First-principles data

The (10-10) surface of Hf2CO [R-3m] (4.7 Å film) was studied in DFT-PBE, where its density of states within about 0.2 eV of the Fermi energy equals 0.481 states/eV per atom.

In2GaS4 [No. 156] was studied in PBEsol+D3(BJ), where its density of states within about 0.2 eV of the Fermi energy equals 0.423 states/eV per atom.

Within DFT-PBEsol, Zr2N [No. 136] is found to have a density of states within about 0.2 eV of the Fermi energy of 0.512 states/eV per atom.

Within DFT-PBE, a (100)-oriented surface of Nb2AsP [No. 44] (6.8 Å film) is found to have a density of states within about 0.2 eV of the Fermi energy of 0.665 states/eV per atom.